Simulation summary

Task: estimate the HSE06 result for GdMnSb2O8 [#3] (remark: doubtful).
Answer: theoretical band gap 2.05 eV

Task: estimate the AM05 result for a Ni2Se3(10-11) slab [#167] (film thickness 10.0 Å) (remark: doubtful: it includes the strain energy of another functional's geometry).
Answer: surface energy σ 0.74 J m⁻²

Q: What does r2SCAN+rVV10 give for the neutral Va_Cu defect in RuCo2Cu [#119] (36-atom supercell)?
A: The electronic density of states near the Fermi level (within about 0.4 eV) is 0.599 states/eV per atom, the near-E_F spin polarization is -30.80 %, the total spin magnetic moment of the cell is 50.59 μ_B and the maximum local spin moment is 2.106 μ_B.

Q: What does optPBE-vdW give for Zr substituting for Ti in Ti3Zn3N [Fd-3m] (1 in 12)?
A: The ΔE_sub is 0.06 eV.

Task: estimate the PBEsol result for MgPbS2 [#12].
Answer: atomic volume 21.6 Å^3/atom

Q: What does r²SCAN give for the Cl_F defect (site 2 of 6) in BaRh2F12 [#2] (1 in every 24 substituted)?
A: The total spin magnetic moment of the cell is 8 μ_B and the maximum local spin moment is 1.058 μ_B.

Task: estimate the r²SCAN result for a (10-10)-oriented slab of Sc3Ir2In3 (with a thickness of about 13 Å, orientation given in the ordered crystal's own axes).
Answer: work function Φ 3.58 eV

Q: What does MS0 give for the (100) surface of Ti3Ge2 [P4/mbm] (13.5 Å film)?
A: The electronic density of states near the Fermi level (within about 0.2 eV) is 0.947 states/eV per atom.

Q: What does r²SCAN give for the neutral H_i defect in MnFeAl12 [#38] (28-atom supercell)?
A: The electronic density of states near the Fermi level (within about 0.4 eV) is 0.287 states/eV per atom.

Q: What does EAM (force field) give for NiPd7Cu2 [#38]?
A: The polycrystalline shear modulus in the Voigt-Reuss-Hill approximation is 48.65 GPa, the VRH Young's modulus is 133.4 GPa, the frequency of the highest optical mode at Γ in the computed cell is 226.3 cm⁻¹, the formation energy referenced to the I4/mmm phases of Pd4Cu and Ni4Cu is 12.86 meV per atom, the VRH Poisson's ratio is 0.371 and the polycrystalline longitudinal sound velocity is 4.626 km s⁻¹.

Q: What does GW (G₀W₀@r2SCAN) give for BaPbOsO6 [#149]?
A: The theoretical widest gap in the density of states around E_F is 1.211 eV and the theoretical energy gap between occupied and unoccupied states is 1.211 eV.

Task: estimate the r²SCAN result for the (10-10) surface of D019 Fe3Ge [P63/mmc] (13.1 Å film).
Answer: work function Φ 4.65 eV

Task: estimate the r²SCAN result for the Br_S defect in Ni5GeS2 [#139] (1 in every 8 substituted).
Answer: near-E_F spin polarization -1.86 % and maximum local spin moment 0.392 μ_B

Task: estimate the MACE-MPA-0 (machine-learned potential) result for KNa2LaI6 [R3].
Answer: polycrystalline shear modulus in the Voigt-Reuss-Hill approximation 4.46 GPa, VRH Young's modulus 11.89 GPa, elastic stiffness coefficient c11 17.58 GPa, elastic stiffness coefficient c12 9.66 GPa, elastic stiffness coefficient c13 8.80 GPa and elastic stiffness coefficient c33 17.84 GPa

Q: What does PBEsol give for the neutral Va_Ba defect in Ba2PdSe [#166] (28-atom supercell) (remark: doubtful: the moment doesn't fit the electron count, so bands are partly filled on this k-mesh)?
A: The total spin magnetic moment of the cell is 1.232 μ_B and the maximum local spin moment is 0.120 μ_B.

Task: estimate the r²SCAN result for the neutral Va_V defect in VAu3 [#139] (32-atom supercell).
Answer: average displacement of first-nearest-neighbor atoms away from the defect site -0.019 Å and maximum host-atom displacement 0.038 Å

Q: What does r2SCAN+D4+SOC give for the S_Te defect in Cu2HgSiSe2Te2 [#5] (1 in every 8 substituted) (remark: doubtful: it includes the strain energy of another functional's geometry)?
A: The ΔE_sub is -0.67 eV.

Task: estimate the PBEsol result for the neutral Va_Ca defect in Rb2SrCaAs2 [#115] (24-atom supercell).
Answer: total spin magnetic moment of the cell 1.994 μ_B and maximum local spin moment 0.136 μ_B

Task: estimate the HSE06 result for an InGa2Sn(101) slab [#129] (film thickness 4.1 Å) (remark: doubtful).
Answer: work function Φ 4.33 eV

Q: What does r²SCAN give for the neutral Ag_Au defect (site 3 of 4) in Au9AgIn2 [#123] (24-atom supercell)?
A: The average displacement of first-nearest-neighbor atoms away from the defect site is -0.010 Å and the maximum host-atom displacement is 0.018 Å.

Q: What does HSE06 give for Si9C [#82]?
A: The theoretical widest gap in the density of states around E_F is 1.364 eV and the theoretical energy gap between occupied and unoccupied states is 1.364 eV.

Task: estimate the PBEsol result for K2O [#136].
Answer: theoretical band gap 0.71 eV

Task: estimate the LDA result for a NaCdAs(110) slab [#216] (film thickness 4.6 Å).
Answer: IP 3.50 eV

Task: estimate the PBEsol result for U3Ga5 [#65].
Answer: bulk modulus K 127 GPa

Q: What does r²SCAN give for a neutral N vacancy (site 3 of 3) in Hf4ZrC2N3 [I4mm] (50-atom cell)?
A: The average displacement of first-nearest-neighbor atoms away from the defect site is 0.039 Å and the maximum host-atom displacement is 0.064 Å.

Task: estimate the PBEsol result for a Sn3SeTe2(11-20) slab [#164] (film thickness 4.4 Å).
Answer: electron affinity χ 3.74 eV

Task: estimate the r²SCAN result for the Ru_Hf defect in HfNi2Si2 [#139] (1 in every 5 substituted).
Answer: electronic density of states near the Fermi level (within about 0.4 eV) 0.499 states/eV per atom

Task: estimate the PBEsol result for FeZn2 [#63].
Answer: lattice parameter a 2.588 Å, b 13.92 Å, cell parameter along the c axis 4.197 Å, calculated density 8.194 g/cm³, mean distance to the closest neighbouring atom 2.534 Å and smallest interatomic separation 2.506 Å

Task: estimate the PBEsol result for a Mn5Fe2Ni3(110) slab [#65] (film thickness 9.3 Å) (remark: doubtful).
Answer: total magnetic moment per atom 1.76 μB per atom

Q: What does PBEsol give for GaAlSe3 [#161]?
A: The elastic stiffness coefficient c33 is 134.6 GPa, the elastic stiffness coefficient c44 is 26.20 GPa, the VRH Poisson's ratio is 0.319, the polycrystalline longitudinal sound velocity is 4.811 km s⁻¹, the shear sound speed (polycrystalline) is 2.479 km s⁻¹ and the Debye characteristic temperature from elastic data is 300.4 K.

Task: estimate the r²SCAN result for a (010)-oriented slab of Hf2TiIrO8 (film thickness ca. 10 Å, Miller indices {110} in the underlying tetragonal lattice, Se substitution at the outermost O positions) (remark: doubtful).
Answer: electronic density of states near the Fermi level (within about 0.2 eV) 0.218 states/eV per atom

Task: estimate the HISS result for the (10-10) surface of Pt2NiAl4 [R-3m] (3.6 Å film).
Answer: theoretical band gap 0.00 eV